{"compound": "Li2NiZrO4", "space_group": "C2/m", "system": "-2.4% uniaxial strain along [010], other dimensions held", "method": "PW91", "hole mass (harmonic mean over directions) [m_e]": 1.391, "largest spin moment on one atom [μB]": 1.524, "energy relative to the unstrained cell [meV/atom]": 5.645, "uniaxial stress, positive in tension [GPa]": -7.726}
{"compound": "Ba3ZrSn2O9", "space_group": "P4/mmm", "method": "r²SCAN", "hole mass (harmonic mean over directions) [m_e]": 1.818}
{"compound": "CuScSSe", "space_group": "Pmm2", "method": "r²SCAN", "hole mass (harmonic mean over directions) [m_e]": 1.165}
{"compound": "GeSi5C6", "space_group": "P3m1", "system": "-1.5% uniaxial strain along [11-20]", "method": "GFN1-xTB (tight binding)", "hole mass (harmonic mean over directions) [m_e]": 0.895, "energy relative to the unstrained cell [meV/atom]": 2.807, "uniaxial stress, positive in tension [GPa]": -5.250}
{"compound": "Li8HfO6", "space_group": "R-3", "system": "+1.2% biaxial strain in the (0001) plane", "method": "GGA-PBEsol", "hole mass (harmonic mean over directions) [m_e]": 1.227, "energy relative to the unstrained cell [meV/atom]": 1.302, "mean in-plane stress, positive in tension [GPa]": 2.431}
{"compound": "AgTaO3", "space_group": "R-3c", "system": "+3% uniaxial strain along [1-100]", "method": "GGA-PBEsol", "remark": "doubtful", "hole mass (harmonic mean over directions) [m_e]": 1.643}
{"compound": "GeSi2S6", "space_group": "C222", "method": "GGA-PBE", "remark": "doubtful", "hole mass (harmonic mean over directions) [m_e]": 1.102}
{"compound": "AlBN2", "space_group": "P-4m2", "system": "-1% biaxial strain in the (100) plane", "method": "GGA-PBE", "remark": "doubtful", "hole mass (harmonic mean over directions) [m_e]": 0.741}
{"compound": "InGa3Al2N6", "space_group": "Cm", "method": "GGA-PBE", "hole mass (harmonic mean over directions) [m_e]": 0.550}
{"compound": "Ag2LiScCl6", "space_group": "Fm-3m", "system": "at 6 GPa", "method": "GLLB-SC", "remark": "doubtful", "hole mass (harmonic mean over directions) [m_e]": 1.236}
{"compound": "cubic perovskite MgTiO3", "method": "GGA-PBEsol", "remark": "doubtful", "hole mass (harmonic mean over directions) [m_e]": 1.399}
{"compound": "InSc3O6", "space_group": "Pm", "system": "at 2 GPa", "method": "GGA-PBE", "remark": "doubtful", "hole mass (harmonic mean over directions) [m_e]": 1.298}
{"compound": "ordered Cs0.5Rb0.5H", "space_group": "P4/mmm", "method": "GGA-PBE", "hole mass (harmonic mean over directions) [m_e]": 0.770, "shear modulus (Hill average) [GPa]": 7.48, "Young's modulus (Hill average) [GPa]": 17.99, "elastic constant C11 [GPa]": 19.69, "elastic constant C12 [GPa]": 6.40}
{"compound": "HfGeO4", "space_group": "I-4m2", "method": "LDA", "remark": "doubtful", "hole mass (harmonic mean over directions) [m_e]": 3.924}
{"compound": "ordered ZnS0.75Te0.25", "space_group": "Cm", "method": "PBE+D3(BJ)", "remark": "doubtful", "hole mass (harmonic mean over directions) [m_e]": 0.331}
{"compound": "LuSH", "space_group": "P4/nmm", "method": "LDA (VWN)", "remark": "doubtful: the gap is so narrow that the bands may be inverted", "hole mass (harmonic mean over directions) [m_e]": 0.666}